DFT results

DFT-PBEsol run on ScInSiGeO7 [P1] finished: harmonic mean of the directional hole effective masses = 2.005 m_e
DFT-PBE run on Na3SbSeS3 [R3m], (0001)-plane biaxial strain: -1.5% finished: harmonic mean of the directional hole effective masses = 0.958 m_e, total energy per atom referenced to zero strain = 1.209 meV/atom, average in-plane stress (σ_xx + σ_yy)/2 (tensile > 0) = -0.534 GPa
mBJ run on Sr2BiNbO6 (strontium bismuth niobium oxide) [I4/m] finished: harmonic mean of the directional hole effective masses = 0.444 m_e
DFT (LDA) run on orthorhombic SnSe [Pnma], under uniaxial strain of +2.25% in the [010] direction (remark: doubtful) finished: harmonic mean of the directional hole effective masses = 0.201 m_e [measured: unstrained SnSe (orthorhombic, distorted NaCl, Pnma): hole mass 0.15 m_e]
r2SCAN+rVV10 run on NaAgSe (sodium silver selenide) [P4/nmm] finished: harmonic mean of the directional hole effective masses = 0.255 m_e, Hill shear modulus = 20.13 GPa, polycrystalline Young's modulus (Hill) = 52.26 GPa, C11 = 76.85 GPa, C12 = 20.87 GPa
DFT-PBE run on LaYAl2O6 (lanthanum yttrium aluminum oxide) [I-42m], under uniaxial strain of -2.4% in the [100] direction finished: harmonic mean of the directional hole effective masses = 0.965 m_e
DFT-PBEsol run on SnGeSeTe [R3m], [0001], [1-100] shear strain component = +2.25% (remark: doubtful: the gap is so narrow that the bands may be inverted) finished: harmonic mean of the directional hole effective masses = 0.136 m_e
DFT-PBE run on ordered Hf0.5Ti0.5O2 [R-3m], lattice parameters set to HfZrO4 values finished: harmonic mean of the directional hole effective masses = 0.657 m_e
DFT-PBEsol run on Zn2Sn3O8 (zinc tin oxide) [C2/m], pressurized to 4.5 GPa (remark: doubtful) finished: harmonic mean of the directional hole effective masses = 2.474 m_e
revPBE run on Sn2Ge2SeTe3 [Cm] finished: harmonic mean of the directional hole effective masses = 0.433 m_e
PBE+D3(BJ) run on ordered WS1.25Se0.75 [Pm], (001)-plane biaxial strain: -1% finished: harmonic mean of the directional hole effective masses = 0.756 m_e, total energy per atom referenced to zero strain = 3.340 meV/atom, average in-plane stress (σ_xx + σ_yy)/2 (tensile > 0) = -2.860 GPa
DFT-PBEsol run on M'-YTaO4 [P2/c] finished: harmonic mean of the directional hole effective masses = 1.855 m_e
LAK run on AgLi3Se2 (silver lithium selenide) [R-3m] finished: harmonic mean of the directional hole effective masses = 0.629 m_e
DFT-PBE run on rhombohedral FeLaO3, pressurized to 6 GPa finished: harmonic mean of the directional hole effective masses = 0.591 m_e, maximum local spin moment = 3.871 μB [measured: FeLaO3 (Pnma) at ambient pressure: ordered moment 4.6 μB (for Fe)]
r2SCAN+rVV10 run on MgSn3O4 (magnesium tin oxide) [Cm] finished: harmonic mean of the directional hole effective masses = 1.686 m_e, Hill shear modulus = 21.18 GPa, polycrystalline Young's modulus (Hill) = 54.44 GPa, Voigt-Reuss-Hill Poisson ratio ν_VRH = 0.285
DFT-r2SCAN run on WMoSe2Te2 [P3m1], +1.5% biaxial strain in the (0001) plane finished: harmonic mean of the directional hole effective masses = 0.859 m_e